Computed values

DFT-r2SCAN predicts that VMo2 [I4/mmm, tetragonal] has a Debye temperature (elastic) of 455.7 K.
MACE-MPA-0 (machine-learned potential) gives Zr3Ni [P4/mmm, tetragonal] an E_f of -0.19 eV per atom.
PET-OMAD-S (machine-learned potential) predicts that BaCaZnAg [Amm2] has a mean atomic volume of 30.1 Å3/atom.
PET-MAD-S 1.6 (machine-learned potential) predicts that 4H-zinc sulfide (ε_[11-20] = -2%, uniaxial) has an E(ε) − E(0) of 2.481 meV/atom and a longitudinal stress in uniaxial tension (+) or compression (−) of -1.987 GPa.